First-principles data

[DFT-r2SCAN] PtPd₆CuS₈ [P-4]: volume = 17.2 Å³ per atom